Computed values

DFT-r2SCAN run on elemental ruthenium [P6₃/mmc], ordered Cd-for-Ru substitution (1 per 16 Ru sites), charge-neutral Ru₁₅Cd cell with P6̄m2 symmetry finished: mean a-axis lattice parameter in terms of the host cell = 2.721 Å, average c-axis length normalized to the host unit cell = 4.307 Å